| Crystal | Space group | Case | Method | Remark | Largest lasting moment of a d shell in the paramagnet [μB] | Largest instantaneous moment of a d shell [μB] |
|---|---|---|---|---|---|---|
| Cl1 O3 Pb1 V1 | No. 62 | neutral oxygen vacancy (2-fold site), calculated in a cell of 48 atoms | PBEsol+DMFT | doubtful: the result may have an error that comes from the set-up or the analysis | 0.518 | 1.580 |